DFT results

Experimentally, FeCl2 (hexagonal, R-3m) has an ordered moment of 4.4 μB (for Fe, neutron diffraction). At the rev-vdW-DF2 level, 1T-FeCl2 (input structure in space group C2/m) shows a near-Fermi-level density of states (DOS, window half-width ≈ 0.2 eV) of 0.808 states/eV per atom, an avg. Fermi velocity vF of 1.469 10⁵ m/s, a DOS spin polarization near EF of -100 %, a largest local spin magnetic moment μ_spin of 3.498 Bohr magnetons and a total energy with respect to the R-3m structure of -0.46 meV/atom. According to vdW-DF, cubic perovskite CaMoO3 (#221) has a near-Fermi-level density of states (DOS, window half-width ≈ 0.2 eV) of 0.394 states/eV per atom. At the RPBE level, orthorhombic FeB4 (#58) (under an applied pressure of 7.5 GPa) shows a near-Fermi-level density of states (DOS, window half-width ≈ 0.2 eV) of 0.335 states/eV per atom. At the GGA-PBE level, antifluorite Be2Si shows a near-Fermi-level density of states (DOS, window half-width ≈ 0.2 eV) of 0.138 states/eV per atom. At the GGA-PBEsol level, tetragonal V2Se5 (#139) (under an applied pressure of 3 GPa) shows a near-Fermi-level density of states (DOS, window half-width ≈ 0.2 eV) of 0.698 states/eV per atom. At the rSCAN level, hexagonal CdSnTe2 (#187) shows a near-Fermi-level density of states (DOS, window half-width ≈ 0.2 eV) of 0.239 states/eV per atom. At the GGA-PBE level, trigonal CoIr2 (#164) shows a near-Fermi-level density of states (DOS, window half-width ≈ 0.2 eV) of 1.050 states/eV per atom, an avg. Fermi velocity vF of 4.723 10⁵ m/s, a DOS spin polarization near EF of -14.82 % and a largest local spin magnetic moment μ_spin of 1.479 Bohr magnetons. At the r2SCAN+rVV10 level, hexagonal WPtS4 (#187) shows a near-Fermi-level density of states (DOS, window half-width ≈ 0.2 eV) of 0.481 states/eV per atom. According to GGA-PBEsol, orthorhombic PdCuAuSn (#25) (-3.6% (100) biaxial strain, out-of-plane dimension fixed) has a near-Fermi-level density of states (DOS, window half-width ≈ 0.2 eV) of 0.328 states/eV per atom, a strain energy Es of 46.68 meV/atom and a half-trace of the in-plane stress tensor (compression negative) of -14.01 GPa. At the PBEsol+SOC level, In2NTe (R-3m) shows a near-Fermi-level density of states (DOS, window half-width ≈ 0.2 eV) of 0.377 states/eV per atom and an avg. Fermi velocity vF of 6.752 10⁵ m/s. At the GGA-PBE level, orthorhombic TaHfSi2 (#59) shows a near-Fermi-level density of states (DOS, window half-width ≈ 0.2 eV) of 0.413 states/eV per atom. According to r²SCAN, tetragonal K2AgF4 (#139) (+1.5% (110) biaxial strain, out-of-plane dimension fixed) has a near-Fermi-level density of states (DOS, window half-width ≈ 0.2 eV) of 0.371 states/eV per atom, a strain energy Es of 1.666 meV/atom and a half-trace of the in-plane stress tensor (compression negative) of 1.458 GPa. According to r²SCAN, rhombohedral PbZnSe2 (#166) (-3.6% (0001) biaxial strain, out-of-plane dimension fixed) (remark: doubtful) has a near-Fermi-level density of states (DOS, window half-width ≈ 0.2 eV) of 0.050 states/eV per atom. At the GGA-PBE level, YGa3 (Pm-3m) shows a near-Fermi-level density of states (DOS, window half-width ≈ 0.2 eV) of 0.409 states/eV per atom, an avg. Fermi velocity vF of 7.626 10⁵ m/s, an orientationally averaged unscreened plasma frequency of 6.977 eV and a direction-averaged ρλ of 9.353 10⁻¹⁶ Ω m². According to GGA-PBEsol, hexagonal Ti (#191) ((11-20) plane strained biaxially by -0.8%) has a near-Fermi-level density of states (DOS, window half-width ≈ 0.2 eV) of 0.968 states/eV per atom, a strain energy Es of 1.661 meV/atom and a half-trace of the in-plane stress tensor (compression negative) of -1.912 GPa. According to LDA, SnWS2Se2 (Cm) (remark: doubtful) has a near-Fermi-level density of states (DOS, window half-width ≈ 0.2 eV) of 0.255 states/eV per atom. According to GGA-PBEsol, rhombohedral Ni2Cu5 (#166) ((0001) plane strained biaxially by +2.4%) has a near-Fermi-level density of states (DOS, window half-width ≈ 0.2 eV) of 0.552 states/eV per atom. According to LDA, EuGe2-type CaSi2 has a near-Fermi-level density of states (DOS, window half-width ≈ 0.2 eV) of 0.200 states/eV per atom and an avg. Fermi velocity vF of 6.440 10⁵ m/s. According to GGA-PBEsol, PbSiGe2 (P-4m2) has a near-Fermi-level density of states (DOS, window half-width ≈ 0.2 eV) of 0.091 states/eV per atom. At the r²SCAN level, trigonal Ba2TiVS6 (#164) (remark: doubtful) shows a near-Fermi-level density of states (DOS, window half-width ≈ 0.2 eV) of 0.235 states/eV per atom and a DOS spin polarization near EF of 46.07 %. According to WC, hexagonal LaMn2Li3 (#191) (remark: not the ground state) has a near-Fermi-level density of states (DOS, window half-width ≈ 0.2 eV) of 0.910 states/eV per atom, a DOS spin polarization near EF of -36.43 % and a largest local spin magnetic moment μ_spin of 3.317 Bohr magnetons. According to r²SCAN, Nb has a near-Fermi-level density of states (DOS, window half-width ≈ 0.2 eV) of 1.441 states/eV per atom and an avg. Fermi velocity vF of 5.879 10⁵ m/s. At the r²SCAN level, Ag5CdSn2 (Pmm2) (+2% uniaxial strain along [100], other dimensions held) shows a near-Fermi-level density of states (DOS, window half-width ≈ 0.2 eV) of 0.239 states/eV per atom. According to GGA-PBE, MnFe3Pt2Ni2 (Pmmm) has a near-Fermi-level density of states (DOS, window half-width ≈ 0.2 eV) of 1.004 states/eV per atom, a DOS spin polarization near EF of -39.67 % and a largest local spin magnetic moment μ_spin of 3.128 Bohr magnetons.